Calculated properties

Compound	Symmetry	System	Theory	Remark	Result
a regular Al-O bond near the interface of Al2O3 on Al0.25Ga0.75N(0001)	-	1.6 Å into the amorphous Al2O3 from interface 1, the Ga face, (0001), of Al0.25Ga0.75N against Al2O3, total charge 0, reaction: among the atoms of Al-O + HF, a step that breaks O-Al, Al-F, O-H and Al-F and forms O-H, O-Al, Al-F and Al-F	HISS	one path at one site in one model; a more direct path may be much lower; not checked against measurements	barrier for the forward reaction 2.48 eV; barrier height for the reverse reaction 0.40 eV
C36 NbZn2	-	-	optB88-vdW//rev-vdW-DF2	not checked against measurements	formation enthalpy -0.14 eV/atom
rock salt Al0.75Sc0.25N with B on 2.08% of the cation sites	-	stress-free, one quasi-random Al35Sc12BN48 cell	r2SCAN+rVV10	-	ECN of Al 5.8; mean bond distance of Al to its bonded neighbours 2.051 Å; ECN of Sc 5.9; mean bond distance of Sc to its bonded neighbours 2.154 Å; ECN of B 3.0; mean bond distance of B to its bonded neighbours 1.502 Å
dissociation step *CH2CO → *CH2 + *CO on the (211) facet of Ir	-	-	r2SCAN+rVV10//rev-vdW-DF2	not checked against measurements	surface reaction energy ΔE, each adsorbate in its own cell -1.44 eV
freestanding HfO2 membrane with (101) faces and 5 cation layers, derived from the tetragonal P42/nmc polymorph	-	indexed on a 3.6 × 3.6 × 5.2 Å cell, with 4 × (O replaced by NH) on each face per 45 Å² cell	one-shot HSE06 on r2SCAN+rVV10 orbitals and geometries	not checked against measurements; it may have no barrier to the lower form; sensitive to the arrangement of H; only metastable; the k-mesh can miss a band edge	electron affinity from the bulk CBM, averaged over both surfaces 0.40 eV
[La(C5H7O2)(H2O)7]²⁺ complex in water	-	tricapped trigonal prismatic, singlet, ligand bound by 2 carbonyl O; ligand, in any protonation state: acetylacetonate	ωB97M-V/SMD//B3LYP-D4 with no outer waters	-	q_IAO(La) 1.67 e; intrinsic atomic orbital charge on the acetylacetonate ligand -0.55 e; average IAO charge per water ligand 0.13 e; most positive IAO partial charge among the hydrogen atoms 0.424 e
freestanding ZrO2 membrane with (100) faces and 6 cation layers, derived from the antipolar orthorhombic Pbca polymorph	-	indexed on a 10.1 × 5.3 × 5.1 Å cell, 2×1 cell, bare	r2SCAN+rVV10	not checked against measurements	bond length averaged over cation layer 1 as counted from each of the two surfaces 2.078 Å; bond length averaged over cation layer 2 as counted from each of the two surfaces 2.141 Å; bond length averaged over cation layer 3 as counted from each of the two surfaces 2.150 Å
bimolecular gas-phase insertion step SiCl2 + SiH2Cl2 → SiHCl2SiHCl2	-	-	transition-state theory with Eckart tunneling on CCSD(T)//ωB97X-D3(BJ)	the same calculation in ωB97M-V missed its lab check on rates; may be far slower at low pressure	log10 of the bimolecular rate constant in cm³/(molecule·s) at 100 °C (high-pressure limit) -25.1; log10 of the bimolecular rate constant in cm³/(molecule·s) at 200 °C (high-pressure limit) -22.9; log10 of the bimolecular rate constant in cm³/(molecule·s) at 300 °C (high-pressure limit) -21.3; log10 of the bimolecular rate constant in cm³/(molecule·s) at 400 °C (high-pressure limit) -20.3
quartz (SiO2)	P3_221, No. 154	arsenic-on-silicon substitution (AsSi), net spin 0 μB at charge +1 and 1 μB at charge 0	HISS	one charge is never the lowest (negative U); such values missed their lab check	relaxation energy in charge state +1, from the equilibrium geometry of charge state 0 3.16 eV; S (q = +1, from the q = 0 geometry) 93; effective phonon energy ħΩ in charge state +1, along the +1/0 configuration coordinate 31 meV; relaxation energy in charge state 0, from the equilibrium geometry of charge state +1 2.75 eV; S (q = 0, from the q = +1 geometry) 70; effective phonon energy ħΩ in charge state 0, along the +1/0 configuration coordinate 36 meV
Ti6Si2B	P-62m	r2SCAN structure	DFT (r2SCAN)	-	average Fermi velocity 3.21 ×10⁵ m/s
gaseous triethoxoantimony (Sb(OEt)3)	-	Sb atom (bonded to 3 O), isolated molecule	r2SCAN+rVV10	-	Sb-O bond length (min) 1.94 Å; d_max(Sb–O) 1.97 Å
[MoOF3(H2O)2]⁰(aq)	-	octahedral, doublet	ωB97M-V/SMD//B3LYP-D4 with 12 explicit outer waters	-	net IAO charge on the outer-sphere waters 0.24 e
SiCl2SiCl3 adsorbed on Si-terminated C54-TiSi2(111) precovered with 8.8 Si per nm²	-	1.36 nm² cell	rev-vdW-DF2	this method missed its lab check on clean surfaces	formation energy relative to HCl(g), SiH4(g) and H2(g) -4.95 eV; shift in adsorption energy vs. the clean surface (positive if weaker) 0.22 eV
In-Zn-O in the amorphous phase (In:Zn at. ratio 1:5)	-	Zn atom (bonded to 4 O; 2.04 Å from the defect) at an O vacancy (charge +2; the missing O was bonded to 4 Zn; nearest metals Zn at 1.9 Å, Zn at 2.0 Å, Zn at 2.1 Å, Zn at 2.5 Å and Zn at 2.9 Å)	DFT (r2SCAN)	such values missed their lab check; a learned potential made the glass	C_Q (e²qQ/h) of ⁶⁷Zn 49.4 MHz; quadrupolar asymmetry parameter ηQ 0.50
InGaZnO4 (amorphous, quench rate = 270 K/ps)	-	Zn atom (neighbours O at 1.87, 1.90, 1.96 and 2.12 Å; H at 1.79 Å; nearest metal In at 3.06 Å; 1.79 Å from the defect) at interstitial H (charge 0; as H on metal; nearest metals Zn at 1.8 Å, In at 2.1 Å, In at 2.7 Å, Ga at 3.2 Å and In at 3.5 Å)	DFT (r2SCAN)	a learned potential made the glass; the structure isn't a minimum in HSE06; this form is never the stable one in HSE06	local s spin magnetization inside the PAW sphere -0.013 electrons; p-projected spin density integrated over the atomic PAW sphere -0.009 electrons; on-site d spin population (PAW sphere) 0.098 electrons
HfO2 (polar orthorhombic Pca2₁) doped with Ca on 3.12% of the cation sublattice and charge-balanced by vacancies on 1.56% of O sites	-	(001) film at +2% biaxial strain, one quasi-random Hf31CaO63 cell	DFT (PBEsol)	not checked against measurements	lattice parameter a 5.337 Å; cell parameter b 5.122 Å; c-axis length 5.002 Å
a Si dangling bond (backed by two O and one Si) near the interface of SiO2 on Si0.75Ge0.25(110) strained to Si	-	1.4 Å into the amorphous SiO2 from interface 1, total charge 0, reaction: Si-H + H2O → Si-OH + H2	HSE06 + transition-state theory with a kT/h prefactor	one path at one site in one model; not checked against measurements	base-10 logarithm of the zero-point-corrected forward rate in s⁻¹ at 125 °C -6.9; base-10 logarithm of the zero-point-corrected forward rate in s⁻¹ at 400 °C 1.4
cubic Li2PdSb	F-43m, No. 216	-	r2SCAN + Boltzmann transport with electron-phonon scattering	this method missed its lab check	intrinsic (phonon-limited) resistivity ρ at 295 K 14.1 uOhm cm; phonon-limited electron mean free path at 295 K, calculated as ρλ divided by the phonon-limited resistivity 8.30 nm
near-interface N vacancy in Si3N4/Si(001)	-	4.3 Å into the amorphous Si3N4 from interface 2, at a site bonded to 3 Si	hybrid DFT (HSE06)	one site in one model; this method missed its lab check	vertical (Franck–Condon) transition level from charge state 0 to +1, above EV of Si -0.27 eV; relaxation energy after the vertical transition from charge 0 to +1 0.88 eV; configuration-coordinate difference ΔQ between the +1 and 0 charge states 3.3 amu^½ Å
Cu (111), bare	-	butylamine adsorbed, 0.88 nm² cell	transition-state theory on optB88-vdW//r2SCAN+rVV10	not checked against measurements	Arrhenius activation energy for molecular desorption (250 °C) 1.00 eV; 150 °C rate constant for desorption as the intact molecule, as log10(k/s⁻¹) 5.5; 250 °C rate constant for desorption as the intact molecule, as log10(k/s⁻¹) 7.8; 350 °C rate constant for desorption as the intact molecule, as log10(k/s⁻¹) 9.3; 450 °C rate constant for desorption as the intact molecule, as log10(k/s⁻¹) 10.4
RhI(CO)2⁺ + CO dissociation channel of isolated RhI(CO)3⁺	-	-	ωB97M-V//ωB97X-D3(BJ)	not checked against measurements	dissociation energy (T = 0 K) 1.55 eV
formation of [Cu(C2H4NO2)(H2O)4]⁺ from [Cu(H2O)6]²⁺ and C2H4NO2⁻ with release of 2 H2O in aqueous solution	-	ligand, in any protonation state: glycinate	LC-ωPBE-D3(BJ)/SMD//B3LYP-D4 with no outer waters	the same calculation in ωB97M-V/SMD missed its lab check; the method's mean absolute error on like measurements is 8.8 log units	log10 of the stability constant at 25 °C 20.7
SiO2 on 4H-SiC(0001) and (000-1)	-	C atom (bonded to 1 C at 1.29 Å and 3 Si at 1.95 to 2.04 Å; bonded to the added C; 3.4 Å into the 4H-SiC from the interface at the C face (000-1) of 4H-SiC) at interstitial C (charge +2; 2.3 Å into the 4H-SiC from the interface at the C face (000-1) of 4H-SiC) in a stack	PBEsol ΔSCF on HSE06 geometries	atoms' shifts narrowly missed their lab check; one small model of the interface; a final state kept from drawing electrons into an empty level	C 1s core-level shift relative to the mean binding energy inside defect-free 4H-SiC 2.70 eV; initial-state contribution to the C 1s core-level shift relative to the mean line position inside defect-free 4H-SiC 2.73 eV; final-state term of ΔBE(C 1s) vs. avg. BE inside defect-free 4H-SiC -0.03 eV
transformation of H3PO4 plus SiF2(OH)(NHSiH3) into SiH3(NH2) plus SiF2(OH)(OP(O)(OH)2) under aqueous conditions	-	undissociated molecules at 1 mol/L in pure water, no explicit solvent	PBE0-D3(BJ)/SMD//B3LYP-D4	checked against only a few measurements	change in Gibbs energy on reaction at 25 °C -9.2 kJ mol⁻¹